Computed values

Compound; Symmetry; Case; Functional; Result
CoNi5Si3; Pnma; -; r2SCAN; E_form -0.5 eV per atom
Co4Cu3O7; P3m1; -; r2SCAN+U; "theoretical density 6.32 g/cc; formation energy with respect to competing phases 36 meV atom⁻¹"
MnNbSi; P-62m; (11-21) slab; PBEsol; specific surface energy 2.6 J m-2
Ag2O5Si; C2/m; -; r2SCAN; E_form -1.1 eV per atom
Ba2Mg3O5; Cmc21; -; r2SCAN+rVV10; E_form -2.9 eV per atom
GaO6SbTi; P21212; -; r2SCAN+rVV10; "theoretical density 5.84 g/cc; formation energy with respect to competing phases -3 meV atom⁻¹; cohesive energy 5.47 eV per atom"
Ga3O6Y; I41/acd; -; r2SCAN; "theoretical density 5.78 g/cc; formation energy with respect to competing phases 96 meV atom⁻¹; cohesive energy 5.45 eV per atom"
GeSe3; P1; -; r2SCAN+rVV10; net spin moment 0.0 μB/atom